| formula | symmetry | system | theory | remark | result | experimental value |
|---|---|---|---|---|---|---|
| Ag3SF | R3 | - | DFT (r2SCAN) | doubtful | orientationally averaged electronic relative permittivity εr,∞ 6.499; directionally averaged long-wavelength refractive index 2.549 | - |
| InAuSc2 | P4/mmm | at 0.5 GPa | TASK | - | DOS within ~0.2 eV of EF 0.560 states/eV per atom | - |
| SbSe | P-3m1 | - | optPBE-vdW | - | lowest optical-branch frequency at the BZ center (negative for an imaginary mode) 16.42 1/cm | - |
| VNb2HfN4 | P3m1 | - | DFT-PBEsol | - | C33 650.8 GPa; C44 154.2 GPa; isotropic Poisson ratio (VRH) 0.257; aggregate compressional wave velocity VP 7.657 km s⁻¹; S-wave velocity of the polycrystalline material 4.379 km s⁻¹; Debye temperature ΘD from the average sound velocity 668.5 K | - |
| CdPb2S3 | Immm | - | DD-RSH-CAM | - | theoretical band gap 1.18 eV | - |
| NbMnRuIr | F-43m | +0.5% biaxial strain in the (111) plane | PBEsol+DMFT | - | largest long-lived d-shell local moment in the paramagnetic state 3.915 μB; max. d-shell μ_inst 4.021 μB | - |
| GaCuPdBa | R3m | +3% biaxial strain in the (0001) plane | hybrid DFT (HSE06) | - | atomic volume 24.9 Å³ per atom | - |
| Ag2PbSiSTe3 | Cm | - | DFT (r2SCAN) | - | formation energy from the elements -0.25 eV/atom | - |
| CaBaOTe | P63mc | - | SevenNet-0 (machine-learned potential) | - | C44 16.98 GPa; isotropic Poisson ratio (VRH) 0.350; aggregate compressional wave velocity VP 3.639 km s⁻¹; S-wave velocity of the polycrystalline material 1.746 km s⁻¹; Debye temperature ΘD from the average sound velocity 184.6 K | - |
| ZrAl2BaO6 | P-3m1 | - | DFT (r2SCAN) | - | hole eff. mass (directional harmonic avg.) 1.400 mₑ | - |
| TiVZr2Si4 | Pm | - | DFT (r2SCAN) | - | electron-phonon interaction constant lambda 0.293; electronic MFP λe (T = 300 K) 5.608 nm | - |
| cubic silicon nitride | - | - | DFT (LDA) | - | theoretical band gap 3.28 eV | band gap = 4.8 eV (c (cubic)) |